BePtS2 in P42/mmc, #131; DFT-PBEsol; shear modulus G 40 GPa; Young modulus 108 GPa
PtSnO4 in I41md, #109; Boltzmann equation in r²SCAN; Wigner coherence term as a fraction of the total lattice thermal conductivity at 300 K (r2SCAN, Boltzmann transport) 2.33 %; lattice thermal conductivity anisotropy ratio κ_max/κ_min at 300 K (BTE, r2SCAN) 1.50; smallest principal value of the lattice thermal conductivity tensor at 300 K from the Boltzmann transport equation with r²SCAN 16.69 W/m·K; average phonon broadening relative to mode frequency at 300 K from the BTE with the r2SCAN functional 0.83 %; κ_l,avg at T = 300 K (r²SCAN) 19.5 W/m·K
BaThN4 in C2, #5; DFT-PBEsol; bulk modulus B_0 105 GPa
ThTc2SiC in Cmcm, #63, (112) facet; DFT (r2SCAN); work function 3.8 eV
MnVSiO4 in Imma, #74, temperature: 300, mass of: Mn, mass: 24.3; Boltzmann equation in r²SCAN+U, with Mn's mass set to 24.3 (remark: without scattering by spins); κ_lat,b(300 K) from r²SCAN+U BTE calculations with the mass of one atomic species changed 19.79 W/m·K; lattice thermal conductivity along the c axis at 300 K (BTE, r2SCAN+U, one element's mass altered) 17.18 W/m·K
Tl2AgVO4 in C2/c; r²SCAN+U; ρ_calc 6.41 g/cm^3; decomposition energy ΔE_d (compound minus competing phases) 47 meV per atom
Ca5In6Al9 in R-3m; DFT (r2SCAN); shear modulus G 38 GPa; Young modulus 89 GPa
Zn3Be2S5 in Cm, #8, bands: hse06, direction: fastest, kelvin: 300, field: 100, length: 50; ensemble Monte Carlo (on r²SCAN's valleys corrected by HSE06); peak drift velocity v_p of electrons 1.57 10⁷ cm/s; field required for 90% of maximum electron velocity 120 kV/cm; electron velocity roll-off from the peak field E_p to 2E_p 16 %; electron drift velocity under an applied field of 100 kV/cm 1.32 10⁷ cm/s; electron ⟨E⟩ at 100 kV/cm 0.086 eV; mean electron velocity over the first 50 nm of travel (E = 100 kV/cm) 1.26 10⁷ cm/s
tetragonal SnP; DFT (r2SCAN); ω_log (r2SCAN) 18.0 meV; London magnetic penetration depth of the defect-free crystal from r2SCAN 31 nm; r2SCAN superconducting coherence length in the clean limit 8742 nm; λ⟨ω²⟩ (r2SCAN) 189 meV²
Na3SrFe2(PO4)3 in C2/c, #15; HSE06, on the structure from r²SCAN+U, of the electrons alone, at long wavelengths; refraction index 1.641; birefringence Δn 0.030
CaTiTa3V2Co2Ru4Sb7 in P1, #1; DFT (r2SCAN); largest site-resolved magnetic moment 1.14 μB; saturation magnetization 0.00 T
HgCdI4 in P-4m2, #115; DFT (r2SCAN); ΔE_f -0.5 eV atom⁻¹
Cd4BeTe5 in I-4, #82, (132) facet; r²SCAN+rVV10; surface energy per unit area 0.4 J m⁻²
NaMgCl3 in Pnma, #62, (120) facet; DFT (r2SCAN); surface energy per unit area 0.3 J m⁻²
MgSnN2 in P21/c, #14; hybrid DFT (HSE06); cell volume per atom 14 Å^3/atom
Ta4GeC3 in P63/mmc, #194, (10-12) facet; r²SCAN+rVV10; surface energy per unit area 2.5 J m⁻²